DFT results

| formula | system | theory | remark | segregation energy from the same sort of site in bulk NiAl (negative if bound) (most stable site) [eV] |
|---|---|---|---|---|
| Σ5 (210)[001] symmetrical tilt grain boundary of CsCl-type NiAl with interstitial boron | 1.36 solute atoms per nm² | r2SCAN meta-GGA | not checked against measurements | -3.28 |